DFT results

SiC in P63mc, Nb on Si's site at the C core of the basal 90° Shockley partial, 4H polytype, Burgers vector 1/3⟨1-100⟩, line along ⟨11-20⟩, glide plane (0001), core structure: glide set, with the single-period reconstruction, one defect per 12.3 Å of line
functional: dielectric-dependent r2SCAN hybrid on r2SCAN geometries
remark: the same calculation in r2SCAN missed its lab check in Si
Eb to the dislocation (Eb > 0 attractive), EF at midgap, q_core = 0, q_bulk = +1: 1.74 eV